First-principles data

1. Ca2CdO3 (calcium cadmium oxide) (P-3m1), in the Ca2MgO3 lattice: DFT-HSE06 electron band mass 0.42 m₀
2. C10H6S2 (P-1), at p = 0.5 GPa: r2SCAN+D3(BJ) electron band mass 1.39 m₀
3. C22H12N2O2S (P-1), at p = 2 GPa: rev-vdW-DF2 (remark: doubtful) electron band mass 4.17 m₀
4. C28H30O2S2 (P-1): rVV10 electron band mass 1.86 m₀
5. zirconium orthogermanate (ZrGeO4) (P-4m2): DFT-PBEsol electron band mass 0.25 m₀
6. C12H12Cl4N2Ni (P-1), in the C12H12Cl4N2Pd lattice: HISS electron band mass 1.12 m₀
7. Cs1 H1 I2 (I4/mcm), [100] axis strained uniaxially by -1%: DFT-r2SCAN electron band mass 0.68 m₀
8. MgGa2SSe3 (P1): DFT-r2SCAN electron band mass 0.23 m₀
9. ordered Ba0.5Sr1.5Mg2Bi2S (Amm2): DFT-r2SCAN electron band mass 0.12 m₀
10. elemental bromine (Br) (Cmce), at p = 1 GPa: r2SCAN+rVV10 (remark: doubtful) electron band mass 1.74 m₀
11. beta-dimagnesium diphosphate: mBJ electron band mass 0.52 m₀
12. Sr3HfMn2O9 (P-3m1): TASK (remark: doubtful) electron band mass 0.65 m₀
13. C6H6N2O2 (Pna21), at p = 2 GPa: r2SCAN+D3(BJ)-ATM electron band mass 2.62 m₀
14. C16H11IO (P1): r2SCAN+D3(BJ) (remark: doubtful) electron band mass 5.08 m₀
15. C10H10Cl2HgN6O2 (P-1): SCAN+rVV10 (remark: doubtful) electron band mass 5.55 m₀
16. NbCoSi (F-43m): DFT (LDA) electron band mass 0.20 m₀
17. ordered Ba0.5Ca0.5Se0.5Te0.5 (R3m): DFT-PBEsol electron band mass 0.37 m₀
18. calcium tellurate (CaTeO4) (I41/a): PBEsol+D3(BJ) electron band mass 0.42 m₀
19. ordered Na0.8K0.2I (R-3m), in the Na4AgI5 lattice: DFT-r2SCAN electron band mass 0.29 m₀
20. C6H2Al2Cl2O4 (P-1): HSE06+D3 electron band mass 2.07 m₀
21. As1 Cu1 Se1 Te1 (R-3m): r2SCAN+D3(BJ) electron band mass 0.11 m₀
22. zinc tantalate (ZnTa2O6) (C2), +2.4% equibiaxial strain in (001), other strain components zero: DFT-r2SCAN electron band mass 1.17 m₀
23. Hg3 S1 Te2 (P1): MS0 electron band mass 0.70 m₀
24. LaLuO3 (P2/c): DFT-r2SCAN electron band mass 1.58 m₀
25. As1 P1 Si1 Zn1 (Cc): DFT (LDA) electron band mass 0.34 m₀
26. Ag2 Mg1 Si1 Te4 (I-42m): DFT (LDA) electron band mass 0.09 m₀
27. C22H10Cl4N2 (P-1), at p = 1.5 GPa: optB88-vdW electron band mass 1.83 m₀
28. C6H10N2O4 (Ibam), at 6 GPa: r2SCAN+D3(BJ) electron band mass 2.50 m₀
29. Cs2 H1 I1 (P4/mbm), +1% equibiaxial strain in (001): MS2 electron band mass 0.71 m₀
30. MgZrIrAl (F-43m): HSEsol electron band mass 1.15 m₀
31. C6H7N3O3 (P21/c): rVV10 (remark: doubtful) electron band mass 4.51 m₀
32. Rb2BaCd2Se4 (rubidium barium cadmium selenide) (C2/m): vdW-DF-cx electron band mass 0.22 m₀